Simulation summary

SiH3(NiPr2)(ads) on a-SiO2, Si-CH3 site density 4.1 /nm², molecular adsorption, coverage 0.69 nm⁻² | HSE06-D3//r2SCAN+rVV10 (remark: not checked against measurements; one small patch, and a learned potential made the glass) | adsorption energy, negative when adsorption is favourable: -0.70 eV
SiH(NMe2)3 adsorbed on chlorinated monoclinic HfO2(-111), with 2.3 terminal Cl and 6.9 bridging Cl per nm², molecular adsorption, coverage 0.76 nm⁻² | ωB97M-V//r2SCAN+rVV10 (remark: not checked against measurements) | adsorption energy, negative when adsorption is favourable: -0.77 eV
N2 adsorbed on the N-precovered (9.7 nm⁻²), Si-terminated (112) surface of tetragonal MoSi2, slab cell with a surface area of 1.24 nm² | optB88-vdW//rev-vdW-DF2 (remark: the same calculation in rev-vdW-DF2 missed its lab check on clean surfaces; the surface itself rearranges; the layer has a lower arrangement that the search missed; may include a further rebuilding of the surface) | surface binding energy of the adsorbate, Eb (negative if bound): -0.25 eV | adsorption energy relative to that on the clean surface (positive = destabilized): -0.09 eV
SbH3 on hydroxylated α-Al2O3(0001) with 15.3 bridging OH per nm², molecular adsorption, coverage 0.73 nm⁻² | HSE06-D3//r2SCAN+rVV10 (remark: not checked against measurements) | adsorption energy, negative when adsorption is favourable: -0.54 eV